Calculated properties

With DFT-HSE06, we obtain for PbB2O4 [Cccm] an absorption edge at α = 10 μm⁻¹ of 4.418 eV, a R(589 nm) of 10.11 %, a n(589 nm) of 1.932, an extinction coefficient k at 589 nm of 0.000, a n(193 nm) of 2.180 and an extinction coefficient k at 193 nm of 0.306.
Calculations on C8H8N2O2 [C2/c] (P = 3 GPa) with rVV10 yield an electron effective mass m* of 1.55 m₀.
Calculations on WNb2S3Se3 [P3m1] with r2SCAN+rVV10 (remark: doubtful: it includes the strain energy of another functional's geometry) yield an E_form of -0.86 eV/atom.
With SevenNet-l3i5 (machine-learned potential), we obtain for HgInSbSe [R3m] a mean atomic volume of 34.0 Å³/atom.